First-principles data

## c-Zr3N4 [#220]
PBE results
ΔEf: -1.74 eV/atom

## LaAgOTe [P3m1]
r2SCAN+D3(BJ)-ATM results
ΔEf: -1.65 eV/atom